With DFT (PBEsol), we obtain for Mn substituting for Cu in ScNiCu (I4mm) (1 in 9) a ΔE_sub of 0.8 eV.
Calculations on Nb2WTiO8 (Cmmm) with DFT (PBEsol) yield a θ_D^el of 571.6 K.
Calculations on the (1 0 0) facet of orthorhombic Pd4Sn (Fdd2) (7.2 Å thick) with DFT (PBEsol) (remark: doubtful: the cells may differ in a second way, such as a distortion that only some of them made, so their differences needn't come from the stated change) yield a surface energy per unit area of 1.2 J/m^2.
Calculations on orthorhombic zirconium titanate (Pmc21) with HSE06 hybrid DFT yield a median photon energy hν for optical transitions of 8.916 eV.